Calculated properties

According to ωB97M-V//r²SCAN+rVV10, the ligand transfer F* + BI3 → I* + BFI2, which hands I to a top Si atom (originally bonded to 3 O and 1 F) on α-cristobalite SiO2(101) with 4.9 F per nm² (1.63 nm² cell) (remark: not checked against measurements) has an adsorption energy before reaction (negative if bound) of -0.46 eV, a reaction energy (from the separated reactants to the separated products) of -0.11 eV, a reaction energy (from the separated reactants to the adsorbed products, before desorption) of -0.55 eV and a desorption energy of the gaseous product of 0.43 eV.